DFT results

Calculations on a surface O atom (bonded to 3 Al, and to Si of the adsorbate; 0.1 Å below the adsorbate-free surface's top heavy atom; one of 2 alike) beside reacted trisilylamine (split into H8NSi3 (on Al and O) and H (on Al)) on bare (0001) surface of α-Al$_2$O$_3$ (θ = 0.73 nm⁻²) with r²SCAN+rVV10 (remark: other products may be lower) yield a distance from O to its nearest bonded Al neighbour of 1.79 Å, a maximum bond distance r$_{max}$(O–Al) of 2.01 Å and a bond length between surface O and adsorbate Si of 1.86 Å.